According to r2SCAN meta-GGA, ZnBeSi2N4 (Pc) has a magnetic moment of 0.00 μB per atom.